The band of the bend of GeH bonded to three Si (2 modes per cell) at the reacting site after the step H* + H* → H2(g) (with one atom from each of two neighbouring top atoms that aren't dimerised (SiH-H and GeH-H); each site atom also has an outer H) on hydrogen-covered 2×1 silicon (001) surface (2.4 nm² cell) was studied in r²SCAN+rVV10 (remark: the product may have lower forms), where its harmonic wavenumber (intensity-weighted mean) equals 569 cm-1 and its harmonic wavenumber with D in place of H equals 406 cm-1. The band of the N-H stretch of weakly hydrogen-bonded NH2 bonded to Si (one mode per cell) at the reacting site after the step N-HfCl3* + NH3 → N-HfCl2(NH2)* + HCl (earlier: HfCl4 binds at N-H and loses Cl as HCl) on β-Si3N4(0001) with 6.0 NH2/nm² and 6.0 NH/nm² (1.5 nm² cell) was studied in r²SCAN+rVV10 (remark: such values missed their lab check in r2SCAN+rVV10; the product may have lower forms), where its harmonic wavenumber equals 3363 cm-1 and its harmonic wavenumber with D in place of H equals 2445 cm-1. Within ωB97X-D3(BJ), gaseous TeI3 (name: tellurium triiodide) is found to have a harmonic wavenumber (mode 1 of 6 in ascending order) of 40 cm-1, a harmonic wavenumber (mode 2 of 6 in ascending order) of 63 cm-1, a harmonic wavenumber (mode 3 of 6 in ascending order) of 64 cm-1, a harmonic wavenumber (mode 4 of 6 in ascending order) of 160 cm-1, a harmonic wavenumber (mode 5 of 6 in ascending order) of 166 cm-1 and a harmonic wavenumber (mode 6 of 6 in ascending order) of 235 cm-1. The band of the rock of CH3 bonded to C (mixed with the skeletal bend at N bonded to two C and Hf; skeletal bend at Hf bonded to Ge and three N; the 4th highest in wavenumber of 4 such; 2 modes per cell) at the reacting site after the step Ge-H* + Hf(NEtMe)4 → Ge-Hf(NEtMe)3* + HNEtMe on Ge(100)-(2×1), with one H on each dimer atom (1.3 nm² cell) was studied in rev-vdW-DF2 (remark: the product may have lower forms), where its harmonic wavenumber (intensity-weighted mean) equals 432 cm-1. The band of the Al-O stretch of OH bonded to two Al (3 modes per cell) at the reacting site after the step O-H* + Hf(MeCp)2Me(OMe) → O-Hf(MeCp)2(OMe)* + CH4 on hydroxylated α-Al2O3(0001) slab bearing 15.3 bridging OH per square nanometer of surface (1.4 nm² cell) was studied in r²SCAN+rVV10 (remark: such values missed their lab check in r2SCAN+rVV10; the product may have lower forms), where its harmonic wavenumber (intensity-weighted mean) equals 720 cm-1. Within rev-vdW-DF2, the band of the antisymmetric N-H stretch of hydrogen-bonded NH3 bonded to Al (3 modes per cell) on AlN(0001) with NH3 on one quarter of the topmost Al atoms and NH2 on all the others (1.0 nm² cell) (remark: the slab has an unscreened polarization field) is found to have a harmonic wavenumber (intensity-weighted mean) of 3196 cm-1. Within GGA-PBEsol, the band of the rock of NH2 bonded to Si (2 modes per cell) at the reacting site after the step N-H* + Hf(NEtMe)4 → N-Hf(NEtMe)3* + HNEtMe on α-cristobalite SiO2(101) with 4.9 NH2 per nm² (1.6 nm² cell) (remark: such values missed their lab check in r2SCAN+rVV10; one of several forms of this termination; the product may have lower forms) is found to have a harmonic wavenumber (intensity-weighted mean) of 881 cm-1. Interstitial H paired with an O interstitial in ZrHfO4 (Pc) (polar orthorhombic phase, Hf and Zr in alternate (001) planes, charge -1, at a 3-fold site of O, C1 symmetry, local vibrational mode: the 3rd highest of 3 found about its light atoms, a bend or wag of H across its bond to O) was studied in HSE06 at r²SCAN's lattice (remark: further local modes may be missing), where its harmonic wavenumber equals 920 cm-1. A Mg atom occupying a Ga lattice site paired with interstitial H in wurtzite GaN (P6_3mc) (charge 0, Cs symmetry, local vibrational mode: the 2nd highest of 4, a bend or wag of H across its bond to N) was studied in HSE06 at r²SCAN's lattice, where its harmonic wavenumber equals 1025 cm-1. Within rev-vdW-DF2, the band of the C-H stretch of CH3 bonded to N (mixed with the symmetric C-H stretch of CH3 bonded to Si; the 2nd highest in wavenumber of 3 such; one mode per cell) at the reacting site after the step SiMe3(NMe2) → SiMe3* + NMe2* on bare monoclinic HfO2(-111) (1.3 nm² cell) (remark: such values missed their lab check in r2SCAN+rVV10; the product may have lower forms) is found to have a harmonic wavenumber of 2925 cm-1. Within r²SCAN+rVV10, the band of the C-C stretch of CH bonded to C and Si (one mode per cell) at the reacting site after the step C2H2(g) → C2H2* (at the two atoms of one dimer (bare Si and bare Si)) on otherwise H-covered 3C-SiC(001)-2×1 (1.5 nm² cell) (remark: the product may have lower forms) is found to have a harmonic wavenumber of 1472 cm-1 and a harmonic wavenumber with D in place of H of 1443 cm-1. The band of the symmetric N-H stretch of NH2 bonded to N and Ru (one mode per cell) at the reacting site after the step N2H4 → NHNH2* + H* (N2H4 dissociates at a bond to H) on pristine Ru(0001) (1.0 nm² cell) was studied in rev-vdW-DF2 (remark: such values missed their lab check in r2SCAN+rVV10; the product may have lower forms), where its harmonic wavenumber equals 3231 cm-1. Within ωB97X-D3(BJ), gaseous WS2 (name: tungsten disulfide) (remark: a ground state's spin is unsure) is found to have a harmonic wavenumber (mode 1 of 3 in ascending order) of 164 cm-1, a harmonic wavenumber (mode 2 of 3 in ascending order) of 569 cm-1 and a harmonic wavenumber (mode 3 of 3 in ascending order) of 586 cm-1. gaseous BO(OH)⁺ (doublet, cation of: hydroxooxoboron) was studied in ωB97X-D3(BJ), where its harmonic wavenumber (mode 1 of 6 in ascending order) equals 392 cm-1, its harmonic wavenumber (mode 2 of 6 in ascending order) equals 408 cm-1, its harmonic wavenumber (mode 3 of 6 in ascending order) equals 591 cm-1, its harmonic wavenumber (mode 4 of 6 in ascending order) equals 1012 cm-1, its harmonic wavenumber (mode 5 of 6 in ascending order) equals 1955 cm-1 and its harmonic wavenumber (mode 6 of 6 in ascending order) equals 3734 cm-1.